At the PBE level, Bi substituting for W in a sheet of WTe2 (under -0.75% of biaxial strain in its plane, 14.3% Bi) shows a vertical distance between the top and bottom atoms of 4.040 Å, a doped-site bond distance d$_{avg}$, averaged over the 6 nearest neighbours of 2.967 Å and a ΔA$_{atom}$/A$_{atom}$ of 0.000 %.